First-principles data

| formula | symmetry | system | functional | remark | vacuum work function [eV] |
|---|---|---|---|---|---|
| tetragonal Pt5NiGeSi2 (100) | I-4m2 | 5.8 Å film | PBEsol | doubtful: the cell's symmetry or starting geometry may have kept it from a lower structure | 5.1 |
| hexagonal Ca2HfIr3 (10-10) | P63/mmc | 9.8 Å film | HSE06 | - | 3.2 |
| CrPdAs | Pnma | (001) surface, 3.8 Å film | PBEsol | - | 4.3 |
| Sr2PdAuIn4 | Amm2 | (010) surface, 4.6 Å film | HSE06 | - | 3.3 |
| tetragonal Nb3W4Mo (110) | P4mm | 6.7 Å film | HSE06 | - | 4.7 |
| monoclinic Zr5NO2 (110) | C2/c | 9.8 Å film | r2SCAN+rVV10 | - | 3.2 |
| hexagonal Ca2Pd6Ge3 (10-10) | P-62m | 18.9 Å film | SOGGA | - | 3.6 |
| La2PdAl2 | C2/m | (110) surface, 8.4 Å film | r2SCAN+SOC | - | 3.3 |
| Au3InGaSb | - | (100)-oriented film, about 8 Å thick (on the ordered crystal's own axes) | r2SCAN | - | 4.4 |
| trigonal Cu3In2 (0001) | P-3m1 | 16.1 Å film | r2SCAN+rVV10 | - | 4.3 |
| rhombohedral Sc2GeSe (10-10) | R-3m | 4.4 Å film | BEEF-vdW | - | 3.8 |
| PtPdTe3S | - | gold replacing platinum in a sheet, 1 in 4 | SCAN+rVV10 | doubtful | 4.4 |